B2GP-PLYP-D3(BJ)//ωB97X-D3(BJ) run on unimolecular gas-phase decomposition of Te(SH) to Te + SH (remark: not checked against measurements) finished: bond dissociation energy at 0 K = 2.23 eV
HSE06-D3(BJ)//r2SCAN+rVV10 with a CCSD(T) cluster correction run on stepped Si(001)-(2×1) with nonrebonded SB steps, H-terminated except at the reaction site, reaction Si2H5* + H* → SiH2* + SiH4(g) (elimination from an adsorbed fragment; the group's SiH3 leaves with the other site's H) at two neighbouring atoms of a step's edge (Si-Si2H5 and Si-H), A = 4.73 nm² per surface cell (remark: not checked against measurements) finished: activation barrier = 2.85 eV, reverse barrier (from the adsorbed products) = 0.34 eV
ωB97M-V/SMD//B3LYP-D4 run on first intermediate in the aqueous cleavage of the Si-N bond of Si(NH2)2(OH)-NHSiH3 (a cluster model of silicon nitride) by HO2⁻ (keeping its O-O bond), 3 further explicit waters, etchant at 1 mol/L, associative path; at this point: adduct finished: Si-N Wiberg bond order (bond to the leaving group) = 0.72, intrinsic atomic orbital charge on the central Si = 1.72 e, intrinsic atomic orbital charge on the leaving N = -1.18 e
B2GP-PLYP-D3(BJ)//ωB97X-D3(BJ) run on dissociation of IrO₂F into IrOF and O in the gas phase (remark: not checked against measurements) finished: bond dissociation energy at 0 K = 4.55 eV
RPBE on r2SCAN+rVV10 geometries run on one Ta atom on free-standing pristine monolayer 1H-WSe2 (remark: the same calculation in r2SCAN+rVV10 missed its lab check; a lower state that displaces an atom of the sheet isn't counted) finished: binding energy (at its deepest site, against the free atom, positive if bound) = 1.90 eV
optB88-vdW//rev-vdW-DF2 run on Ru(dmbd)(CO) adsorbed on Ru(0001), dmbd: 2,3-dimethylbutadiene (remark: the same calculation in rev-vdW-DF2 missed its lab check) finished: formation energy (against Ru(s), CH4(g), H2O(g) and H2(g)) = 5.42 eV
LAK on r2SCAN geometries run on amorphous In-Zn oxide (In:Zn = 2:1), Zn atom (bonded to 3 O; to 4 O without the defect; 2.56 Å from the defect) at an O vacancy (charge 0; the missing O was bonded to 2 In and 2 Zn; nearest metals In at 1.7 Å, Zn at 2.2 Å, In at 2.4 Å, Zn at 2.6 Å and Zn at 3.3 Å) (remark: such values missed their lab check; a learned potential made the glass) finished: quadrupole coupling C_Q of ⁶⁷Zn = 54.8 MHz
DFT-r2SCAN run on Cu (space group Fm3̄m), pair of substitutional In and Rh atoms on the Cu sublattice, supercell of 108 sites, pair distance 4.42 Å, ideal sites 4.37 Å apart, 2 shared host neighbours finished: shortest Rh-Cu distance = 2.55 Å, displacement of Rh off the lattice site = 0.03 Å
RPBE//rev-vdW-DF2 run on Mo₃Al(211) surface (space group Pm3̄n), outer planes as cut: Mo2/Mo2/Al2Mo2/Mo2 at depths of 0.0/1.0/1.5/2.0 Å (remark: not checked against measurements) finished: surface energy (at mid-range chemical potentials) = 2.98 J/m2
DFT-r2SCAN run on amorphous In-Ga-Zn oxide (In:Ga:Zn = 5:1:3), O atom (bonded to 2 In and 2 Zn; to 3 In and 2 Zn without the defect; 2.65 Å from the defect) at an O vacancy (charge 0; the missing O was bonded to 3 In; nearest metals In at 2.0 Å, Zn at 2.2 Å, In at 2.4 Å, In at 2.5 Å and In at 2.9 Å) (remark: such values missed their lab check; a learned potential made the glass; the structure isn't a minimum in HSE06; it may ionize in a larger cell; the sign means little, as η is near 1) finished: quadrupole coupling C_Q of ¹⁷O = -1.36 MHz, field-gradient asymmetry η = 0.99
DFT-r2SCAN run on amorphous InGaZnO4 of low density (5.24 g/cm³), O atom (bonded to 1 In and 2 Ga at 1.82 to 2.29 Å), defect-free, quenched sample 3 (remark: such values missed their lab check; a learned potential made the glass) finished: quadrupole coupling C_Q of ¹⁷O = 4.69 MHz, field-gradient asymmetry η = 0.28
r2SCAN with HSE06 band edges run on monoclinic HfO2 (space group P21/c), interstitial Mn, in the growth that favours it most, with chemical potentials relative to the elements of 0 eV for Mn (remark: a lower state may be missing; an unsure finite-size correction; not checked against measurements) finished: formation energy with Fermi level at valence band top (charge +4) = -7.09 eV, formation energy with Fermi level at valence band top (charge +3) = -6.61 eV